DFT results

Calculations on a pair made of substitutional B on the Si site and a N vacancy in β-Si<sub>3</sub>N<sub>4</sub> (in its lowest form at each charge) with DD-r²SCAN (remark: not checked against measurements) yield a trap level E<sub>t</sub> − E<sub>v</sub> (2+/0) of 1.65 eV, a shift per unit pressure of the (+2/0) defect level measured from the valence band edge, E<sub>T</sub> − E<sub>V</sub> of -25 meV/GPa and a pressure dependence of the (+2/0) level depth below E<sub>C</sub>, d(E<sub>C</sub> − E<sub>T</sub>)/dP of 39 meV/GPa.

With G0W0@r²SCAN + r²SCAN relaxation energies, we obtain for B on O's site in ZrO2 in Pca21 (on the 4a site with 4 Zr + 3 O neighbours at a mean 2.35 Å) (remark: the host's gap may be too narrow; not converged with the cell's size; not checked against measurements) a trap level E<sub>t</sub> − E<sub>v</sub> (3+/+) of 3.90 eV.

Calculations on Ru at an interstitial site in ferroelectric LiTaO<sub>3</sub> with G0W0@r²SCAN + r²SCAN relaxation energies (remark: a lower state may be missing; less sure for a partly filled d or f shell; the host's gap is unsure; not converged with the cell's size; not checked against measurements) yield a trap level E<sub>t</sub> − E<sub>v</sub> (3+/2+) of 2.89 eV.

Calculations on Sn on Se's site in free-standing monolayer InSe with r²SCAN+rVV10+SOC (remark: such values missed their lab check) yield an acceptor ionization energy (0/−) of 1.67 eV, a trap depth E<sub>c</sub> − E<sub>t</sub> (0/−) of 0.38 eV, a (0/-1) charge transition level relative to the vacuum level of -4.57 eV, a trap level E<sub>t</sub> − E<sub>v</sub> (−/2−) of 2.20 eV, a trap depth E<sub>c</sub> − E<sub>t</sub> (−/2−) of -0.15 eV and a (-1/-2) charge transition level relative to the vacuum level of -4.04 eV.

With r²SCAN+rVV10, we obtain for the S monovacancy in free-standing puckered SnS monolayer (remark: such values missed their lab check) a trap level E<sub>t</sub> − E<sub>v</sub> (+/0) of 0.51 eV, a donor ionization energy (+/0) of 1.36 eV, a (+1/0) charge transition level relative to the vacuum level of -4.44 eV, an acceptor ionization energy (0/−) of 1.58 eV, a trap depth E<sub>c</sub> − E<sub>t</sub> (0/−) of 0.29 eV and a (0/-1) charge transition level relative to the vacuum level of -3.37 eV.

With r²SCAN, we obtain for substitutional La on the Hf site in monoclinic HfO<sub>2</sub> in P2<sub>1</sub>/c, monoclinic (net spin 1 μB at charge 0 and 0 μB at charge -1) (remark: this method missed its lab check) an acceptor ionization energy (0/−) of 0.16 eV and a trap depth E<sub>c</sub> − E<sub>t</sub> (0/−) of 4.43 eV.

Calculations on S interstitial impurity inside a free-standing trigonal-prismatic (2H) MoS<sub>2</sub> monolayer with HSE06 (remark: the same atoms are lower as another defect; such values missed their lab check) yield a trap level E<sub>t</sub> − E<sub>v</sub> (−/2−) of 2.54 eV, a trap depth E<sub>c</sub> − E<sub>t</sub> (−/2−) of -0.32 eV and a (-1/-2) charge transition level relative to the vacuum level of -3.83 eV.

Calculations on substitutional Er on the Zn site in B4 ZnO with DD-RSH-CAM + a hydrogenic model with r²SCAN's band mass (remark: the host's gap may be too wide; this method missed its lab check; 4f levels left out) yield a trap level E<sub>t</sub> − E<sub>v</sub> (+/0) of 3.91 eV and a donor ionization energy (+/0) of 0.03 eV.

With r²SCAN with HSE06 band edges + a polaron self-interaction correction, we obtain for Sr on In's site in ZnInGaO4 in R3m (remark: may be too deep; the host's gap may be too narrow; this method missed its lab check) an acceptor ionization energy (0/−) of 0.69 eV and a trap depth E<sub>c</sub> − E<sub>t</sub> (0/−) of 2.33 eV.

With rev-vdW-DF2, we obtain for Si_S in free-standing monolayer 1T-SnS<sub>2</sub> (remark: the same atoms are lower as another defect; such values missed their lab check) a trap level E<sub>t</sub> − E<sub>v</sub> (2+/+) of 0.35 eV, a trap depth E<sub>c</sub> − E<sub>t</sub> (2+/+) of 1.14 eV and a (+2/+1) charge transition level relative to the vacuum level of -6.60 eV.

With HSE06, we obtain for F on O's site next to N on O's site in bixbyite In2O3 in Ia-3 (in its lowest form at each charge) (remark: the pair may not be bound; its two charges lie on unlike sites or axes; not checked against measurements) a trap level E<sub>t</sub> − E<sub>v</sub> (2+/+) of 1.32 eV, a shift per unit pressure of the (+2/+1) defect level measured from the valence band edge, E<sub>T</sub> − E<sub>V</sub> of -4 meV/GPa and a pressure dependence of the (+2/+1) level depth below E<sub>C</sub>, d(E<sub>C</sub> − E<sub>T</sub>)/dP of 41 meV/GPa.

Calculations on Si on P's site in free-standing monolayer phosphorene with dielectric-dependent range-separated hybrid r²SCAN (remark: depends on the cell's size; a charge is only barely stable; such values missed their lab check) yield a trap level E<sub>t</sub> − E<sub>v</sub> (+/0) of 0.04 eV, a donor ionization energy (+/0) of 2.11 eV and a (+1/0) charge transition level relative to the vacuum level of -5.71 eV.

With HSE06, we obtain for W at an interstitial site in 4H-SiC in P6<sub>3</sub>mc, hexagonal (net spin 0 μB at charge +4 and 1 μB at charge +3) (remark: an unsure charge correction) a trap level E<sub>t</sub> − E<sub>v</sub> (4+/3+) of 0.16 eV and a trap depth E<sub>c</sub> − E<sub>t</sub> (4+/3+) of 2.98 eV.

With HSE06, we obtain for an adatom of Pd on free-standing monolayer 2H-MoSe2 (remark: such values missed their lab check) a trap level E<sub>t</sub> − E<sub>v</sub> (+/0) of -0.18 eV, a donor ionization energy (+/0) of 2.15 eV and a (+1/0) charge transition level relative to the vacuum level of -5.90 eV.

Calculations on interstitial Co in alpha-GeTe in R3m with r²SCAN+rVV10 with HSE06 band edges (remark: a lower state may be missing; spin-orbit coupling matters here, and is left out; less sure for a partly filled d or f shell; this method missed its lab check) yield a trap level E<sub>t</sub> − E<sub>v</sub> (+/−) of 0.40 eV and a trap depth E<sub>c</sub> − E<sub>t</sub> (+/−) of 0.32 eV.

Calculations on Ir-for-Pd substitution in suspended single-layer penta-PdS<sub>2</sub> with r²SCAN+rVV10 (remark: such values missed their lab check) yield a trap level E<sub>t</sub> − E<sub>v</sub> (+/0) of -0.34 eV, a donor ionization energy (+/0) of 1.77 eV, a (+1/0) charge transition level relative to the vacuum level of -6.09 eV, an acceptor ionization energy (0/−) of 1.14 eV, a trap depth E<sub>c</sub> − E<sub>t</sub> (0/−) of 0.29 eV and a (0/-1) charge transition level relative to the vacuum level of -4.61 eV.